Computed values

compound & space group & case & theory & remark & ΔE$_{sub}$ [eV] \\
\hline
B1 indium arsenide & - & Ge substituting for In, 1 in 16 & r2SCAN & doubtful & 0.65 \\
AlPdZr$_{2}$ & P4/mmm & Hf substituting for Zr, 1 in 16 & HSE06 & - & 0.16 \\
SiO2 & P212121 & Te substituting for Si (site 1 of 2), 1 in 8 & r2SCAN & - & 7.33 \\
Cl$_{6}$LiSbTl$_{2}$ & C2/m & Sn substituting for Sb, 1 in 4 & vdW-DF2 & doubtful: it includes the strain energy of another functional's geometry & 0.13 \\
In$_{4}$LaPd & P2$_{1}$/m & Ga substituting for In (6-fold site), 1 in 16 & HSE06 & - & 0.25 \\
AlAs$_{4}$GaIn$_{2}$ & P3m1 & Ge substituting for In (site 1 of 2), 1 in 8 & BEEF-vdW & - & 0.77 \\
AgAuCa$_{2}$ & Fm-3m & Pb substituting for Au, 1 in 8 & r2SCAN & doubtful & 0.15 \\
americium antimonide & R-3m & Ga substituting for Sb, 1 in 14 & LDA & - & 1.82 \\